Calculated properties

TbAsSe (Pnma); r²SCAN (remark: may be too low, without LO-TO splitting); highest phonon frequency: 229 cm-1
CuNbTe2 (P21/m); r²SCAN; highest phonon frequency: 253 cm-1; mean phonon frequency: 141 cm-1; Debye temperature of the mean phonon frequency: 270 K; widest phonon gap: 13 cm-1; zero point energy: 26.2 meV/atom; isochoric specific heat at 298 K: 0.232 J/(g K)
AlBS$_3$ (Cmc2$_1$); r2SCAN+rVV10; highest phonon frequency: 787 cm-1; highest longitudinal phonon frequency at gamma: 787 cm-1; mean phonon frequency: 350 cm-1; Debye temperature of the mean phonon frequency: 671 K; widest phonon gap: 64 cm-1; zero point energy: 65.1 meV/atom
ZnSr$_2$SbP (Cmc2$_1$); r2SCAN+rVV10; highest phonon frequency: 332 cm-1; highest longitudinal phonon frequency at gamma: 332 cm-1; mean phonon frequency: 138 cm-1; Debye temperature of the mean phonon frequency: 264 K; widest phonon gap: 39 cm-1; zero point energy: 25.6 meV/atom
Mn$_2$FeC$_6$N$_6$ (P$\bar{3}$1m); r²SCAN; highest phonon frequency: 2144 cm-1; mean phonon frequency: 567 cm-1; Debye temperature of the mean phonon frequency: 1087 K; widest phonon gap: 1381 cm-1; zero point energy: 105.4 meV/atom; isochoric specific heat at 298 K: 0.793 J/(g K)
Cs$_3$BAs$_2$ (C2/c); r2SCAN+rVV10; highest phonon frequency: 1025 cm-1; highest longitudinal phonon frequency at gamma: 1025 cm-1; mean phonon frequency: 155 cm-1; Debye temperature of the mean phonon frequency: 298 K; widest phonon gap: 652 cm-1; zero point energy: 28.9 meV/atom
Sn$_3$Ca$_2$O$_8$ (P6$_3$mc); r²SCAN; highest phonon frequency: 662 cm-1; highest longitudinal phonon frequency at gamma: 662 cm-1; mean phonon frequency: 351 cm-1; Debye temperature of the mean phonon frequency: 674 K; widest phonon gap: 16 cm-1; zero point energy: 65.3 meV/atom
CsAlF$_4$·2H$_2$O (C2/c); r²SCAN; highest phonon frequency: 3331 cm-1; highest longitudinal phonon frequency at gamma: 3331 cm-1; mean phonon frequency: 783 cm-1; Debye temperature of the mean phonon frequency: 1502 K; widest phonon gap: 1494 cm-1; zero point energy: 145.6 meV/atom
Na$_3$GaH$_2$P$_2$O$_9$ (C2/m); r²SCAN; highest phonon frequency: 3761 cm-1; highest longitudinal phonon frequency at gamma: 3761 cm-1; mean phonon frequency: 580 cm-1; Debye temperature of the mean phonon frequency: 1113 K; widest phonon gap: 1581 cm-1; zero point energy: 107.9 meV/atom
Sr5As4 (Cmce); r2SCAN+rVV10; highest phonon frequency: 221 cm-1; mean phonon frequency: 118 cm-1; Debye temperature of the mean phonon frequency: 226 K; widest phonon gap: 25 cm-1; zero point energy: 21.9 meV/atom; isochoric specific heat at 298 K: 0.295 J/(g K)
CsCa(N$_3$)$_3$·H$_2$O (P$\bar{1}$); r²SCAN; highest phonon frequency: 3554 cm-1; highest longitudinal phonon frequency at gamma: 3554 cm-1; mean phonon frequency: 686 cm-1; Debye temperature of the mean phonon frequency: 1317 K; widest phonon gap: 1235 cm-1; zero point energy: 127.6 meV/atom
Cr$_5$GaSe$_8$ (F$\bar{4}$3m); r²SCAN (remark: may be too low, without LO-TO splitting); highest phonon frequency: 280 cm-1
KTlC$_4$N$_4$ (I4$_1$/a); r²SCAN; highest phonon frequency: 2243 cm-1; mean phonon frequency: 457 cm-1; Debye temperature of the mean phonon frequency: 878 K; widest phonon gap: 1876 cm-1; zero point energy: 85.1 meV/atom; isochoric specific heat at 298 K: 0.572 J/(g K)
Cs2LiY(BH4)6 (Fm-3); r²SCAN; highest phonon frequency: 2510 cm-1; highest longitudinal phonon frequency at gamma: 2510 cm-1; mean phonon frequency: 1043 cm-1; Debye temperature of the mean phonon frequency: 2001 K; widest phonon gap: 952 cm-1; zero point energy: 194.0 meV/atom
zinc-blende ZnS; r²SCAN; highest phonon frequency: 342 cm-1; highest longitudinal phonon frequency at gamma: 342 cm-1; mean phonon frequency: 214 cm-1; Debye temperature of the mean phonon frequency: 411 K; widest phonon gap: 61 cm-1; zero point energy: 39.9 meV/atom; vs experimental value: zone-centre LO phonon 351 cm⁻¹ (zincblende, Raman), Debye temperature 315 K (cubic, 300 K)
Ti$_2$ZrPb$_3$O$_9$ (Cm); r²SCAN; highest phonon frequency: 823 cm-1; highest longitudinal phonon frequency at gamma: 821 cm-1; mean phonon frequency: 297 cm-1; Debye temperature of the mean phonon frequency: 569 K; widest phonon gap: 22 cm-1; zero point energy: 55.2 meV/atom
TaGaSr$_2$O$_6$ (I4/m); r²SCAN; highest phonon frequency: 854 cm-1; mean phonon frequency: 320 cm-1; Debye temperature of the mean phonon frequency: 614 K; widest phonon gap: 102 cm-1; zero point energy: 59.5 meV/atom; isochoric specific heat at 298 K: 0.382 J/(g K)
Na$_2$Er$_2$O$_7$B$_2$ (P2$_1$/c); r²SCAN; highest phonon frequency: 1417 cm-1; highest longitudinal phonon frequency at gamma: 1412 cm-1; mean phonon frequency: 445 cm-1; Debye temperature of the mean phonon frequency: 853 K; widest phonon gap: 232 cm-1; zero point energy: 82.7 meV/atom
NiAgSrF$_6$ (P2$_1$/c); r2SCAN+U; highest phonon frequency: 504 cm-1; highest longitudinal phonon frequency at gamma: 504 cm-1; mean phonon frequency: 233 cm-1; Debye temperature of the mean phonon frequency: 447 K; widest phonon gap: 0 cm-1; zero point energy: 43.3 meV/atom
MnPrGeO$_5$ (P$\bar{1}$); r2SCAN+U; highest phonon frequency: 831 cm-1; highest longitudinal phonon frequency at gamma: 804 cm-1; mean phonon frequency: 367 cm-1; Debye temperature of the mean phonon frequency: 704 K; widest phonon gap: 35 cm-1; zero point energy: 68.2 meV/atom
Cr$_4$InNiS$_8$ (F$\bar{4}$3m); r²SCAN; highest phonon frequency: 410 cm-1; mean phonon frequency: 245 cm-1; Debye temperature of the mean phonon frequency: 470 K; widest phonon gap: 10 cm-1; zero point energy: 45.6 meV/atom; isochoric specific heat at 298 K: 0.481 J/(g K)
Cu2MgSiS4 (Pmn21); r²SCAN; highest phonon frequency: 550 cm-1; highest longitudinal phonon frequency at gamma: 547 cm-1; mean phonon frequency: 246 cm-1; Debye temperature of the mean phonon frequency: 472 K; widest phonon gap: 96 cm-1; zero point energy: 45.7 meV/atom
Ca2InSbO6 (P21/c); r²SCAN; highest phonon frequency: 726 cm-1; highest longitudinal phonon frequency at gamma: 726 cm-1; mean phonon frequency: 337 cm-1; Debye temperature of the mean phonon frequency: 647 K; widest phonon gap: 34 cm-1; zero point energy: 62.7 meV/atom
C5H5ClCuN2O3 (C2/c); r2SCAN+rVV10; highest phonon frequency: 3556 cm-1; highest longitudinal phonon frequency at gamma: 3556 cm-1; mean phonon frequency: 950 cm-1; Debye temperature of the mean phonon frequency: 1823 K; widest phonon gap: 1466 cm-1; zero point energy: 176.7 meV/atom